{"formula": "rearranged form of amorphous SiO2 with OH, after adsorbing 0.7 HF per nm²", "case": "reaction HF(g) → HF(surface, split or whole), 1.45 nm² cell", "xc": "RPA@PBEsol//r2SCAN+rVV10", "remark": "not checked against measurements; a rebuilt layer, which a real surface needn't reach; one patch of a glass that a learned potential made", "mean differential reaction energy over the range from zero to this coverage [eV]": -1.08}
{"formula": "reaction Ir(C2H4)(Cp)* → Ir(C2H4)* + (Cp)* on Ir(211)", "xc": "rev-vdW-DF2", "remark": "this method puts whole depositions too far uphill", "reaction energy for separately adsorbed reactants and products [eV]": -1.00}
{"formula": "MFM capacitor at V = 0 (film: Pca21 Hf0.5Zr0.5O2 (001), both electrodes: W (110))", "case": "8 cation planes thick, ordered alloy, bcc W strained to fit the film, abrupt single-domain model, polarization counted from cubic fluorite, with Nb in place of all the outermost cations and 1/2 O added for each outermost cation at its top interface, polarized away from the top interface", "xc": "LDA on r2SCAN+rVV10 geometries", "remark": "the same calculation in HSE06 missed its lab check", "electron SBH at the interface on the tail side of the polarization vector [eV]": 1.45, "electron barrier height for polarization directed toward the interface [eV]": 1.57, "hole barrier height for polarization directed away from the interface [eV]": 2.56, "Schottky barrier for holes Φ_Bp (P toward the contact) [eV]": 2.44}
{"formula": "Lu5In3", "sg": "P63/mcm, no. 193", "case": "r2SCAN structure", "xc": "hybrid DFT (HSE06)", "remark": "a lower, magnetic state may exist", "ρλ along the a axis at constant λ [×10⁻¹⁶ Ω m²]": 28.1, "resistivity–mean free path product for transport along c, constant-λ approximation [×10⁻¹⁶ Ω m²]": 22.3, "ρλ product (constant mean free path, from the direction-averaged conductivity) [×10⁻¹⁶ Ω m²]": 25.8}